When Ba₃In₂Si₃ (Cmcm) is calculated with r²SCAN, the energy of formation is -0.43 eV per atom. We ran r2SCAN+rVV10 shifted to the HSE06 gap on Ce₂K₃Se₆Tl (C2/m) and found that its refractive index at long wavelengths is 2.59, its electronic permittivity is 6.70, its refractive index at 589 nm is 3.28, its birefringence at long wavelengths is 0.384, its birefringence at 589 nm is 0.766 and its onset of direct absorption at 1 per μm is 1.34 eV.